Computed values

Calculations on BaSiN2 [Cmce] (at 300 K) with DFT (r2SCAN) yield a median mean free path of heat carriers of 31 nm, a median vg of heat-carrying phonons of 2.8 km s⁻¹ and a median lifetime of the phonons responsible for heat conduction of 12 ps.
Calculations on Ba₃SrZn₂W₂O₁₂ [R3m, no. 160] with DFT (r2SCAN) yield an electronic part of the relative permittivity (εel) of 4.52, a lattice contribution to the static dielectric constant of 30.9, an optical index n of 2.13, a birefringence of 0.001, an optical reflectivity at photon energies below Eg of 0.130 and a high-frequency polarizability α∞ of 34.0 Å³ per formula unit.